{"formula": "methylated amorphous SiO2 (a model of SiOCH), with 2.8 Si-CH3 and 1.4 OH per nm², carrying the product of O-H* + RuCp2 → O-Ru(C5H5)* + CpH", "case": "reaction Ru(C5H5)* + H2 → RuH(C5H5)* + H* (with that H on an atom that held the fragment), cell footprint 1.45 nm², gas pressure set to 10 Pa", "xc": "transition-state theory on HSE06-D3(BJ)//r²SCAN+rVV10", "remark": "not checked against measurements; one patch of a glass that a learned potential made; the slab may have a lower form", "log10 of the first-order rate constant for reaction of the adsorbed species, in s⁻¹, at 250 °C": 4.8}